DFT results

r2SCAN+rVV10 gives Tm:ZrO2 in the antipolar Pbca phase, 6.25 cation% Tm, with compensating V_O on 1.56% of O sites (stress-free, one quasi-random Zr30Tm2O63 cell) (remark: not checked against measurements) an energy relative to the polar Pca21 phase of -9.4 meV per formula unit.
DFT-PBEsol gives non-polar orthorhombic (Pbcn) Hf0.5Zr0.5O2 with Al on 12.5% of the cation sites and W on 6.25% of the cation sites (stress-free, one quasi-random Hf13Zr13Al4W2O64 cell) (remark: not checked against measurements) an energy relative to the polar Pca21 phase of -2.0 meV per formula unit.
DFT-r2SCAN predicts that antipolar orthorhombic (Pbca) Hf0.5Zr0.5O2 with Sc on 9.38% of the cation sites and V on 9.38% of the cation sites (stress-free, one quasi-random Hf13Zr13Sc3V3O64 cell) (remark: not checked against measurements) has an energy relative to the polar Pca21 phase of 22.0 meV per formula unit.
r2SCAN+rVV10 predicts that barium and tungsten co-doped o-HfO2 (Pbcn), dopant contents 3.12% Ba and 3.12% W of cation sites (stress-free, one quasi-random Hf30BaWO64 cell) (remark: not checked against measurements) has an energy relative to the polar Pca21 phase of 30.4 meV per formula unit.
DFT-PBEsol gives Hf0.5Zr0.5O2 in the tetragonal P42/nmc phase with 9.38% gallium and 9.38% vanadium substitution on the cation sublattice (stress-free, one quasi-random Hf13Zr13Ga3V3O64 cell) (remark: the same calculation in r2SCAN+rVV10 missed its lab check; the tetragonal cell is distorted, and is tetragonal only on average) an energy relative to the polar Pca21 phase of -36.0 meV per formula unit.
HSE06 on r2SCAN+rVV10 geometries gives monoclinic (P21/c) HfO2 with Sc on 6.25% of the cation sites and V on 6.25% of the cation sites (stress-free, one quasi-random Hf28Sc2V2O64 cell) (remark: not checked against measurements) an energy relative to the polar Pca21 phase of -62.8 meV per formula unit.
r2SCAN+rVV10 predicts that ZrO2 in the tetragonal P42/nmc phase with 6.25% magnesium and 12.5% tantalum substitution on the cation sublattice (stress-free, one quasi-random Zr26Ta4Mg2O64 cell) (remark: this method missed its lab check) has an energy relative to the polar Pca21 phase of 24.9 meV per formula unit.
DFT-r2SCAN gives Hf0.5Zr0.5O2 in the tetragonal P42/nmc phase with 6.25% strontium and 12.5% niobium substitution on the cation sublattice (stress-free, one quasi-random Hf13Zr13Nb4Sr2O64 cell) (remark: the same calculation in r2SCAN+rVV10 missed its lab check; the tetragonal cell is distorted, and is tetragonal only on average) an energy relative to the polar Pca21 phase of 4.6 meV per formula unit.
DFT-r2SCAN gives monoclinic (P21/c) Hf0.5Zr0.5O2 with Ca on 3.12% of the cation sites and W on 3.12% of the cation sites (stress-free, one quasi-random Hf15Zr15CaWO64 cell) (remark: not checked against measurements) an energy relative to the polar Pca21 phase of -48.4 meV per formula unit.
DFT-PBEsol predicts that monoclinic ZrO2, space group P21/c, anion-doped with carbon (3.12% of anion sites) and containing 3.12% compensating oxygen vacancies (stress-free, Zr32C2O60 cell) (remark: not checked against measurements) has an energy relative to the polar Pca21 phase of -43.8 meV per formula unit.
DFT (LDA) predicts that Hf0.25Zr0.75O2:Ti (3.12 cat%) in the monoclinic P21/c phase (stress-free, one quasi-random Zr24Hf7TiO64 cell) (remark: not checked against measurements) has an energy relative to the polar Pca21 phase of -43.0 meV per formula unit.
DFT (LDA) gives Hf0.75Zr0.25O2 + 3.12 at.% Si (cation basis), orthorhombic Pbca, antipolar (stress-free, one quasi-random Hf23Zr8SiO64 cell) (remark: not checked against measurements) an energy relative to the polar Pca21 phase of -6.5 meV per formula unit.
DFT-r2SCAN gives monoclinic (P21/c) Hf0.5Zr0.5O2 with Se on 3.12% of the anion sites (stress-free, one quasi-random Hf16Zr16O62Se2 cell) (remark: not checked against measurements) an energy relative to the polar Pca21 phase of -65.8 meV per formula unit.
HSE06 on r2SCAN+rVV10 geometries gives 6.25 cat.% La + 6.25 cat.% Sc co-doped tetragonal ZrO2 (P42/nmc) with compensating O vacancies on 3.12% of O sites (stress-free, one quasi-random Zr28La2Sc2O62 cell) (remark: the same calculation in r2SCAN+rVV10 missed its lab check; a more distorted form of the stress-free polar phase is lower; the tetragonal cell is distorted, and is tetragonal only on average) an energy relative to the polar Pca21 phase of -18.9 meV per formula unit.
r2SCAN+rVV10 predicts that (Ca, W) co-doped monoclinic HfO2 (P21/c) with 6.25% Ca and 6.25% W on the cation sites (stress-free, one quasi-random Hf28Ca2W2O64 cell) (remark: not checked against measurements) has an energy relative to the polar Pca21 phase of -32.3 meV per formula unit.
HSE06 on r2SCAN+rVV10 geometries predicts that non-polar orthorhombic (Pbcn) HfO2 with N on 3.12% of the anion sites and F on 3.12% of the anion sites (stress-free, Hf32O60N2F2 cell) (remark: not checked against measurements) has an energy relative to the polar Pca21 phase of 22.1 meV per formula unit.
r2SCAN+rVV10 gives monoclinic (P21/c) Hf0.75Zr0.25O2 with Sr on 6.25% of the cation sites and compensating vacancies on 3.12% of the O sites (stress-free, one quasi-random Hf23Zr7Sr2O62 cell) (remark: not checked against measurements) an energy relative to the polar Pca21 phase of -17.9 meV per formula unit.
DFT-PBEsol gives antipolar orthorhombic (Pbca) HfO2 with Ga on 9.38% of the cation sites and V on 9.38% of the cation sites (stress-free, one quasi-random Hf26Ga3V3O64 cell) (remark: not checked against measurements) an energy relative to the polar Pca21 phase of 27.7 meV per formula unit.
DFT-PBEsol predicts that vanadium and nitrogen co-doped monoclinic ZrO2 (P21/c) with cation-site and anion-site dopant fractions of 3.12% and 1.56% respectively (stress-free, one quasi-random Zr31VO63N cell) (remark: not checked against measurements) has an energy relative to the polar Pca21 phase of -52.5 meV per formula unit.
r2SCAN+rVV10 predicts that Si,Ti co-doped antipolar orthorhombic Pbca HfO2 with 6.25% Si and 6.25% Ti on the cation sites (stress-free, one quasi-random Hf28Si2Ti2O64 cell) (remark: not checked against measurements; the polar phase is strongly distorted) has an energy relative to the polar Pca21 phase of 22.8 meV per formula unit.